At the r2SCAN meta-GGA level, monoclinic Ga6PAs5 in Cm (ε_biax = -3% in the (010) plane) shows a strain energy per atom of 22.32 meV per atom and an average of the two in-plane principal stresses (tension taken as positive) of -5.388 GPa.